Computed values

Task: estimate the PBEsol result for a neutral tin vacancy (VSn) in La4Sn3 (space group I-43d) (tin-rich, 28 atoms/cell).
Answer: defect formation energy 2.8 eV

Task: estimate the HSE06 result for a neutral selenium vacancy (VSe) in CdHgZn2Se4 (space group P-42m) (32-atom supercell, elemental reference states) (remark: doubtful: it includes the strain energy of another functional's geometry).
Answer: defect formation energy 2.1 eV